First-principles data

| Crystal | Symmetry | Case | Theory | Remark | Result |
|---|---|---|---|---|---|
| MgSb4Se7 | #12 | CB electrons | HSE06 with spin–orbit coupling | - | Seebeck coefficient (1e+18 cm⁻³ doping, 300 K) -282 μV/K; Seebeck coefficient (1e+19 cm⁻³ doping, 300 K) -127 μV/K; Seebeck coefficient (1e+20 cm⁻³ doping, 300 K) -37 μV/K |
| La3BO3N2 | #62 | free holes | r²SCAN with spin–orbit coupling | - | Seebeck coefficient (1e+18 cm⁻³ doping, 300 K) 563 μV/K; Seebeck coefficient (1e+19 cm⁻³ doping, 300 K) 366 μV/K; Seebeck coefficient (1e+20 cm⁻³ doping, 300 K) 182 μV/K; Seebeck coefficient (1e+21 cm⁻³ doping, 300 K) 54 μV/K |
| Cs2SnAs2 | #72 | free holes | HSE06 with spin–orbit coupling | - | Seebeck coefficient (1e+18 cm⁻³ doping, 300 K) 499 μV/K; Seebeck coefficient (1e+19 cm⁻³ doping, 300 K) 304 μV/K; Seebeck coefficient (1e+20 cm⁻³ doping, 300 K) 131 μV/K; Seebeck coefficient (1e+21 cm⁻³ doping, 300 K) 64 μV/K |
| AgInTeSe | Cc | electrons | r²SCAN with spin–orbit coupling | The undoped crystal's own electrons and holes change the coefficient by 10 μV/K or more up to 10¹⁸ per cm³ at 900 K, and the second set's often at heavier doping and lower temperature too. Those values hang on the gap, and on giving electrons and holes the same relaxation time. r2SCAN usually makes a gap too narrow. HSE06 gives these bands a gap of 0.81 eV | Seebeck coefficient (1e+18 cm⁻³ doping, 300 K) -159 μV/K; Seebeck coefficient (1e+19 cm⁻³ doping, 300 K) -53 μV/K |
| tristrontium tungstate (Sr3WO6) | #14 | CB electrons | HSE06 with spin–orbit coupling | - | Seebeck coefficient (1e+18 cm⁻³ doping, 300 K) -516 μV/K; Seebeck coefficient (1e+19 cm⁻³ doping, 300 K) -322 μV/K; Seebeck coefficient (1e+20 cm⁻³ doping, 300 K) -157 μV/K; Seebeck coefficient (1e+21 cm⁻³ doping, 300 K) -72 μV/K |
| ordered Sn0.25Ge0.5Si0.25 | #122 | free holes | HSE06 with spin–orbit coupling | - | Seebeck coefficient (1e+18 cm⁻³ doping, 300 K) 403 μV/K; Seebeck coefficient (1e+19 cm⁻³ doping, 300 K) 219 μV/K; Seebeck coefficient (1e+20 cm⁻³ doping, 300 K) 93 μV/K; Seebeck coefficient (1e+21 cm⁻³ doping, 300 K) 31 μV/K |
| CaAgInF6 | #102 | free holes | HSE06 with spin–orbit coupling | - | Seebeck coefficient (1e+18 cm⁻³ doping, 300 K) 807 μV/K; Seebeck coefficient (1e+19 cm⁻³ doping, 300 K) 608 μV/K; Seebeck coefficient (1e+20 cm⁻³ doping, 300 K) 409 μV/K; Seebeck coefficient (1e+21 cm⁻³ doping, 300 K) 205 μV/K |
| Al7BN8 | #8 | CB electrons | HSE06 with spin–orbit coupling | - | Seebeck coefficient (1e+18 cm⁻³ doping, 300 K) -399 μV/K; Seebeck coefficient (1e+19 cm⁻³ doping, 300 K) -209 μV/K; Seebeck coefficient (1e+20 cm⁻³ doping, 300 K) -69 μV/K |